At the r2SCAN+rVV10 level, the Mn_Sn defect in 1T-SnS2 (1 in every 9 substituted) shows a net spin moment of the cell of 3 μB and a largest spin moment on one atom of 3.211 μB.

According to PBEsol, the (11-20) surface of LaYNi4Sn2 in P-6m2 (film 4.3 angstroms in thickness) has a surface energy of 1.29 J/m².